At the HSE06 on r²SCAN geometries level, an In atom (bonded to 5 O; 3.65 Å from the defect) at interstitial H (charge -1; as a hydroxyl; nearest metals In at 2.4 Å, Zn at 2.5 Å, In at 2.5 Å, In at 2.8 Å and In at 2.9 Å) in amorphous In-Ga-Zn-O (In:Ga:Zn = 4:1:1) (remark: such values missed their lab check, which had only other elements; a learned potential made the glass; metals trap two of the electrons, and in HSE06 such forms are almost never as stable as charge +1; includes a lasting rearrangement of the glass) shows a ¹¹⁵In NQCC (C_Q) of 260 MHz. According to LAK on r²SCAN geometries, an In atom (bonded to 5 O and 1 H; to 5 O without the defect; 1.91 Å from the defect) at an O vacancy holding one H (charge -1; as H on metal; the missing O was bonded to 2 In and 2 Zn; nearest metals Zn at 1.9 Å, In at 2.0 Å, In at 2.5 Å, Zn at 2.8 Å and In at 3.5 Å) in amorphous InGaZnO4 cooled from the melt at 270 K/ps (remark: such values missed their lab check, which had only other elements; a learned potential made the glass; metals trap two of the electrons, and in HSE06 such forms are almost never as stable as charge +1; includes a lasting rearrangement of the glass) has a ¹¹⁵In NQCC (C_Q) of 233 MHz. According to LAK on r²SCAN geometries, an In atom (bonded to 6 O at 2.05 to 2.23 Å) in amorphous In-Ga-Zn-O (In:Ga:Zn = 3:1:2) (defect-free, quenched sample 3) (remark: such values missed their lab check, which had only other elements; a learned potential made the glass) has a ¹¹⁵In NQCC (C_Q) of -177 MHz. At the HSE06 on r²SCAN geometries level, an In atom (bonded to 6 O at 2.12 to 2.36 Å) in amorphous In-Ga-Zn-O (In:Ga:Zn = 3:1:1) (defect-free, quenched sample 3) (remark: such values missed their lab check, which had only other elements; a learned potential made the glass) shows a ¹¹⁵In NQCC (C_Q) of -223 MHz.